Simulation summary

r2SCAN+rVV10 run on Si0.5Ge0.5(100), with OH on each dimer's Si and H on its Ge, on alternate sides of the row, after replacing 2.4 OH per nm² by Cl, 1.23 nm² cell (remark: from a provisional projection; one random arrangement of the alloy) finished: mean Cl-Si ICOHP for added chlorine bonded to 1 Si = -6.98 eV, mean ICOBI per Cl–Si bond, added Cl with 1 Si neighbors = 0.88
RPBE-D3//r2SCAN+rVV10 run on TiCp(NMe2)3 adsorbed on hydroxylated α-Al2O3(0001), with 15.3 bridging OH per nm², coverage 0.73 per nm², intact (remark: not checked against measurements) finished: adsorption energy E_ads (negative = exothermic) = -1.06 eV
rev-vdW-DF2 run on Al–CH3 bond cleavage in adsorbed Al(CH3) to give adsorbed fragments on Ru(0001) (remark: this method missed its lab check) finished: Ea from the adsorbed reactant = 0.79 eV
DFT-r2SCAN run on low-density non-crystalline InGaZnO4 (mass density 5.24 g/cm³), O atom (bonded to 1 In, 1 Ga and 1 Zn; 3.58 Å from the defect) at interstitial H (charge -1; as a hydroxyl; nearest metals Ga at 2.4 Å, Zn at 2.8 Å, In at 2.9 Å, Ga at 3.0 Å and Ga at 3.2 Å) (remark: not checked against measurements; a learned potential made the glass; it may ionize in a larger cell; metals trap two of the electrons, and in HSE06 such forms are almost never as stable as charge +1; includes a lasting rearrangement of the glass; without the cell's charged background, about 0.2 eV higher per unit of positive charge; with the core hole its sign may differ) finished: initial-state O 1s core-level binding energy shift relative to the O average in the defect-free film = -0.23 eV, defect-induced initial-state shift in the O 1s binding energy of the same atom = -0.06 eV